Calculated properties

According to vdW-DF-cx, Ag1 Al6 Au1 La2 (space group No. 99) has a density of electronic states g(E) within roughly 0.4 eV on either side of the Fermi level of 0.294 states/eV per atom. At the LAK level, diruthenium phosphide (Ru₂P) (space group No. 225) shows a density of electronic states g(E) within roughly 0.4 eV on either side of the Fermi level of 1.080 states/eV per atom.